PBEsol predicts that wurtzite-structure Zn$_{0.67}$Mg$_{0.33}$O with 8.33% of its cation sites occupied by Sr (zero stress, one Zn$_{28}$Mg$_{16}$Sr$_4$O$_{48}$ special quasirandom structure (SQS), single-domain) (remark: the same calculation in r2SCAN+rVV10 missed its lab check) has a d33 of 19.4 pm/V, a d31 of -8.5 pm/V, a d15 of -13.1 pm/V and an effective piezoelectric coefficient d33,f of a clamped film along c of 9.49 pm/V.
r²SCAN+rVV10 predicts that a slab model of the orthorhombic Pca21 Hf$_{0.5}$Zr$_{0.5}$O$_2$ (001) surface (free-standing, 4 cation layers) (spontaneous polarization along c, Hf and Zr on alternating atomic planes, 1 F⁻ per 26 Å² added at the positive surface with an equal number of O exchanged for F at the negative one) (remark: not checked against measurements) has a layer-averaged bond length for cation layer 1 (layer 1 at the positive polar face) of 2.057 angstrom, a layer-averaged bond length for cation layer 2 (layer 1 at the positive polar face) of 2.146 angstrom, a layer-averaged bond length for cation layer 3 (layer 1 at the positive polar face) of 2.140 angstrom and a layer-averaged bond length for cation layer 4 (layer 1 at the positive polar face) of 2.095 angstrom.
B2GP-PLYP-D3(BJ)//ωB97X-D3(BJ) gives gaseous AuBr (name: gold monobromide) (remark: not checked against measurements; includes a large, rough spin-orbit shift) a vertical IP of 9.80 eV and an adiabatic ionisation potential (AIP) of 9.81 eV.
ωB97M-V//ωB97X-D3(BJ) gives the reaction CFBrI$_2$⁺(g, rearranged) → CFI$_2$⁺(g) + Br(g) (remark: not checked against measurements) a D(0 K) of 0.77 eV.